{"formula": "ZrTiC2", "sg": "R-3m", "case": "(11-20) surface, 8.0 Å film", "xc": "DFT-PBEsol", "surface energy per unit area [J m-2]": 3.56}
{"formula": "hexagonal YTlSeTe", "sg": "P6̄m2", "case": "(112̄0) facet, 6.3 Å slab", "xc": "DFT-HSE06", "surface energy per unit area [J m-2]": 0.51}
{"formula": "rhombohedral Mg₂Zn₃Se₄Te", "sg": "R3m", "case": "(112̄0) facet, 8.2 Å slab", "xc": "DFT-HSE06", "surface energy per unit area [J m-2]": 0.31}
{"formula": "NiAl5", "sg": "P-3m1", "case": "(10-10) surface, 9.8 Å film", "xc": "DFT-HSE06", "remark": "doubtful: it includes the strain energy of another functional's geometry", "surface energy per unit area [J m-2]": 1.12}
{"formula": "tetragonal HfZrCoSi₂", "sg": "I4̄m2", "case": "(100) facet, 7.6 Å slab", "xc": "DFT-HSE06", "remark": "doubtful: it includes the strain energy of another functional's geometry", "surface energy per unit area [J m-2]": 1.83}
{"formula": "tetragonal Ti₄Nb₃", "sg": "I4/mmm", "case": "(110) facet, 9.2 Å slab", "xc": "DFT-r2SCAN", "surface energy per unit area [J m-2]": 2.00}
{"formula": "tetragonal MnFe₂B", "sg": "I4̄", "case": "(100) facet, 8.3 Å slab", "xc": "DFT-PBEsol", "remark": "doubtful", "surface energy per unit area [J m-2]": 3.34}
{"formula": "BaAsF", "sg": "Cmcm", "case": "(001) surface, 8.7 Å film", "xc": "DFT (LDA)", "remark": "doubtful: it includes the strain energy of another functional's geometry", "surface energy per unit area [J m-2]": 0.54}
{"formula": "monoclinic Y₆C₂NTe₃", "sg": "C2/m", "case": "(010) facet, 11.3 Å slab", "xc": "DFT (LDA)", "remark": "doubtful: it includes the strain energy of another functional's geometry", "surface energy per unit area [J m-2]": 1.43}
{"formula": "In3BAs2Sb2", "sg": "Cm", "case": "(010) surface, 10.5 Å film", "xc": "DFT-PBEsol", "surface energy per unit area [J m-2]": 0.44}
{"formula": "monoclinic AgBS₂", "sg": "C2/c", "case": "(001) facet, 9.2 Å slab", "xc": "BEEF-vdW", "remark": "doubtful: it includes the strain energy of another functional's geometry", "surface energy per unit area [J m-2]": 0.28}
{"formula": "tetragonal PdPb₂", "sg": "I4/mcm", "case": "(100) facet, 6.9 Å slab", "xc": "DFT-HSE06", "remark": "doubtful: it includes the strain energy of another functional's geometry", "surface energy per unit area [J m-2]": 0.46}
{"formula": "orthorhombic TiCoP", "sg": "Pnma", "case": "(010) facet, 7.0 Å slab", "xc": "PET-OMat-S (machine-learned potential)", "surface energy per unit area [J m-2]": 2.38}
{"formula": "monoclinic La₃Rh₄Ga₂", "sg": "C2/m", "case": "(010) facet, 8.4 Å slab", "xc": "DFT-PBEsol", "surface energy per unit area [J m-2]": 1.30}
{"formula": "VNi", "sg": "P4/mmm", "case": "(110) surface, 5.3 Å film", "xc": "DFT-PBEsol", "surface energy per unit area [J m-2]": 2.91}
{"formula": "tetragonal AgCu₂Zn₃", "sg": "P4/mmm", "case": "(110) facet, 6.0 Å slab", "xc": "SevenNet-l3i5 (machine-learned potential)", "surface energy per unit area [J m-2]": 1.00}
{"formula": "monoclinic SnSi₆C", "sg": "Cm", "case": "(010) facet, 3.6 Å slab", "xc": "DFT-PBEsol", "surface energy per unit area [J m-2]": 0.91}
{"formula": "BaFeCoP2", "sg": "I-4m2", "case": "(100) surface, 3.7 Å film", "xc": "DFT-PBEsol", "surface energy per unit area [J m-2]": 1.53}
{"formula": "monoclinic InTeS", "sg": "P2₁/c", "case": "(110) facet, 8.4 Å slab", "xc": "HSE12", "remark": "doubtful: it includes the strain energy of another functional's geometry", "surface energy per unit area [J m-2]": 0.29}
{"formula": "Sr4PbSe5", "sg": "I4/m", "case": "(100) surface, 14.7 Å film", "xc": "BEEF-vdW", "remark": "doubtful: it includes the strain energy of another functional's geometry", "surface energy per unit area [J m-2]": 0.51}
{"formula": "rhombohedral V₇Co₆", "sg": "R3̄m", "case": "(101̄1) facet, 11.9 Å slab", "xc": "r2SCAN+rVV10", "surface energy per unit area [J m-2]": 3.61}
{"formula": "La6AgGa", "sg": "I4/mmm", "case": "(100) surface, 8.0 Å film", "xc": "PET-OMat-S (machine-learned potential)", "surface energy per unit area [J m-2]": 0.58}
{"formula": "trigonal ordered InP₀.₇₅As₀.₂₅", "sg": "P3m1", "case": "(112̄0) facet, 8.4 Å slab", "xc": "DFT-HSE06", "surface energy per unit area [J m-2]": 0.55}
{"formula": "orthorhombic dicalcium cuprate", "sg": "Immm", "case": "(100) facet, 4.8 Å slab", "xc": "DFT-HSE06", "remark": "doubtful: it includes the strain energy of another functional's geometry", "surface energy per unit area [J m-2]": 1.71}